Calculations on HfPtO4 (Cmmm) with MS-B86bl yield an effective mass of electrons of 0.38 m0.
With DFT-r2SCAN, we obtain for Ge2OF2 (P42/nmc) (remark: doubtful: it relaxed to a cell whose proportions differ from the given one's by over 8%) an effective mass of electrons of 0.83 m0.
With r²SCAN+D3(BJ), we obtain for ordered GaSe0.75S0.25 (P63mc) (at 1.5 GPa) an effective mass of electrons of 0.39 m0.
Calculations on In3Ga2AlP6 (Pm) (at 6 GPa) with DFT-PBEsol yield an effective mass of electrons of 0.34 m0.
Calculations on BaPbHf2O6 (Fm-3m) with DFT-PBEsol yield an effective mass of electrons of 0.36 m0.
With DFT-PBEsol, we obtain for LiGaC (P63/mmc) an effective mass of electrons of 0.26 m0.
With HSE06+D3(BJ), we obtain for C7H7ClO4 (P-1) (at 0.5 GPa) an effective mass of electrons of 5.48 m0.
Calculations on C4HN5 (P21/c) with r²SCAN+D3(BJ) yield an effective mass of electrons of 2.52 m0.
Calculations on Cu2CoAlO4 (P-3m1) with MS-PBEl yield an effective mass of electrons of 1.38 m0.
Calculations on Cs3SO4H (P-43m) with r²SCAN+rVV10 yield an effective mass of electrons of 0.52 m0.
With DFT-PBEsol, we obtain for In2AlP2As (P3m1) (-0.8% biaxial strain in the (0001) plane) an effective mass of electrons of 0.07 m0.
Calculations on LaAuO2 (Pnnm) (+1% biaxial strain in the (010) plane) with DFT-PBEsol yield an effective mass of electrons of 0.40 m0.